Calculated properties

Compound, Space group, System, Method, Remark, Electron work function [eV]
MgCo4Ga3, R-3m, "(11-20) surface, 4.0 Å film", r2SCAN, doubtful, 3.98